Calculated properties

An In atom (bonded to 7 O at 2.03 to 2.59 Å) in a-In–Ga–Zn–O with cation ratio In:Ga:Zn = 3:2:1 (quenched sample no. 4, free of defects) was studied in r2SCAN meta-GGA (remark: such values missed their lab check, which had only other elements; a learned potential made the glass), where its ¹¹⁵In nuclear quadrupole coupling constant (C_Q) equals -281 MHz and its EFG asymmetry parameter η equals 0.81.

Within HSE06 on r2SCAN geometries, an In atom (bonded to 5 O; 2.89 Å from the defect) at interstitial H (charge -1; as H on metal; nearest metals Ga at 1.6 Å, In at 2.9 Å, In at 3.1 Å, Zn at 3.2 Å and In at 3.3 Å) in a-In–Ga–Zn–O with cation ratio In:Ga:Zn = 10:1:1 (remark: such values missed their lab check, which had only other elements; a learned potential made the glass; the structure isn't a minimum in HSE06; usually not the lowest form at this charge) is found to have a ¹¹⁵In nuclear quadrupole coupling constant (C_Q) of 303 MHz.

An In atom (bonded to 5 O at 2.10 to 2.21 Å) in a-In-Zn-O (cation ratio In:Zn = 5:1) (quenched sample no. 6, free of defects) was studied in HSE06 on r2SCAN geometries (remark: such values missed their lab check, which had only other elements; a learned potential made the glass), where its ¹¹⁵In nuclear quadrupole coupling constant (C_Q) equals 140 MHz.

An In atom (bonded to 6 O; 2.99 Å from the defect) at interstitial H (charge +1; as a hydroxyl; nearest metals In at 2.7 Å, In at 2.7 Å, In at 2.8 Å, In at 2.9 Å and In at 3.0 Å) in a-In-Ga-O (cation ratio In:Ga = 3:1) was studied in HSE06 on r2SCAN geometries (remark: such values missed their lab check, which had only other elements; a learned potential made the glass; includes a lasting rearrangement of the glass), where its ¹¹⁵In nuclear quadrupole coupling constant (C_Q) equals 327 MHz.

Within r2SCAN meta-GGA, an In atom (bonded to 5 O; 2.64 Å from the defect) at interstitial H (charge +1; as a hydroxyl; nearest metals In at 2.6 Å, In at 2.8 Å, In at 2.8 Å, Ga at 3.3 Å and In at 3.6 Å) in a-In-Ga-O (cation ratio In:Ga = 2:1) (remark: such values missed their lab check, which had only other elements; a learned potential made the glass) is found to have a ¹¹⁵In nuclear quadrupole coupling constant (C_Q) of 224 MHz and an EFG asymmetry parameter η of 0.07.

Within r2SCAN meta-GGA, an In atom (bonded to 5 O at 2.08 to 2.20 Å) in a-In-Zn-O (cation ratio In:Zn = 2:1) (quenched sample no. 8, free of defects) (remark: such values missed their lab check, which had only other elements; a learned potential made the glass) is found to have a ¹¹⁵In nuclear quadrupole coupling constant (C_Q) of 129 MHz and an EFG asymmetry parameter η of 0.86.

Within HSE06 on r2SCAN geometries, an In atom (bonded to 5 O; 3.78 Å from the defect) at an O vacancy (charge +2; the missing O was bonded to 2 In and 2 Ga; nearest metals Ga at 2.0 Å, Ga at 2.1 Å, In at 2.4 Å, In at 2.5 Å and Ga at 3.2 Å) in amorphous In-Ga oxide (In:Ga = 1:1) (remark: such values missed their lab check, which had only other elements; a learned potential made the glass) is found to have a ¹¹⁵In nuclear quadrupole coupling constant (C_Q) of -221 MHz.

Within r2SCAN meta-GGA, an In atom (bonded to 6 O; 2.58 Å from the defect) at interstitial H (charge -1; as a hydroxyl; nearest metals Zn at 2.3 Å, In at 2.6 Å, In at 2.6 Å, Zn at 2.9 Å and In at 3.0 Å) in a-In–Ga–Zn–O with cation ratio In:Ga:Zn = 4:1:1 (remark: such values missed their lab check, which had only other elements; a learned potential made the glass; it may ionize in a larger cell; metals trap two of the electrons, and in HSE06 such forms are almost never as stable as charge +1) is found to have a ¹¹⁵In nuclear quadrupole coupling constant (C_Q) of -155 MHz and an EFG asymmetry parameter η of 0.47.